DFT results

Task: estimate the r2SCAN+U result for Ba₃MnPu₂O₉ (space group P3̄m1).
Answer: first-neighbor distance r(Pu–O) 2.10 Å, first-neighbor distance r(Mn–O) 2.12 Å and first-neighbor distance r(Ba–O) 2.94 Å

Task: estimate the r²SCAN result for CaTiIr2Ga (space group I-4m2).
Answer: incompressibility 136 GPa